How well do first-principles methods describe DyAgSe2 (P212121)?

Density
- calculated, r2SCANh: 7.18 g/cm³
- calculated, r2SCAN: 7.18 g/cm³
- lab: 7.12 g/cm³ (orthorhombic, AgErSe2 type, X-ray)